Calculated properties

- Rb5SiO4(OH) (space group C2/m): r²SCAN formation enthalpy -1.97 eV/atom
- ordered In0.5Ga0.5Sb0.5As0.5 (space group P3m1): r²SCAN+rVV10 formation enthalpy -0.28 eV/atom
- PbGd4Se3 (space group R-3m): r²SCAN+rVV10 formation enthalpy -1.70 eV/atom
- Sr2NiBi (space group Pnma): GGA-PBEsol formation enthalpy -0.49 eV/atom
- Ge3Se5F2 (space group P21): optB86b-vdW formation enthalpy -0.76 eV/atom
- RbSmS2 (space group R-3m): r²SCAN formation enthalpy -2.14 eV/atom
- Cs2KYH6 (space group P4/mmm): r²SCAN formation enthalpy -0.33 eV/atom
- LiNd4AlO8 (space group Cmmm): r²SCAN formation enthalpy -3.42 eV/atom